harmonic transition-state theory on r2SCAN+rVV10//rev-vdW-DF2 predicts that CHC(O)CCHO(a) → CC(O)CCHO(a) + H(a) on the Ir(100) facet (remark: the same calculation in rev-vdW-DF2 missed its lab check on barriers) has a log10 of the forward rate constant in s⁻¹ (200 °C) of 3.8, a log10 of the forward rate constant in s⁻¹ (300 °C) of 5.5, a log10 of the forward rate constant in s⁻¹ (400 °C) of 6.7 and a log10 of the backward rate constant in s⁻¹ (300 °C, per site at unit coverages) of 6.1.
harmonic transition-state theory on r2SCAN+rVV10//rev-vdW-DF2 predicts that breakdown of Rh(CH3)(CO)2 already adsorbed on rhodium (100) into Rh(CO)2* and CH3* (remark: the same calculation in rev-vdW-DF2 missed its lab check on barriers) has a log10 of the forward rate constant in s⁻¹ (200 °C) of 12.4, a log10 of the forward rate constant in s⁻¹ (300 °C) of 12.5, a log10 of the forward rate constant in s⁻¹ (400 °C) of 12.5 and a log10 of the backward rate constant in s⁻¹ (300 °C, per site at unit coverages) of 10.5.
harmonic transition-state theory on r2SCAN+rVV10//rev-vdW-DF2 gives the reaction Ru(hfac)2(CO)2* → Ru(CF3C(O)CC(CF3)O)(hfac)(CO)2* + H* on Ru(0001) precovered with 5.0 H per nm² (1.59 nm² cell, hfac: hexafluoroacetylacetonate) (remark: the same calculation in rev-vdW-DF2 missed its lab check on clean surfaces' barriers; the search may have missed a lower arrangement of the layer; may be too fast, as any rise to the separated fragments isn't counted) a log10 of the forward rate constant in s⁻¹ (200 °C) of 5.1, a log10 of the forward rate constant in s⁻¹ (300 °C) of 6.6 and a log10 of the forward rate constant in s⁻¹ (400 °C) of 7.7.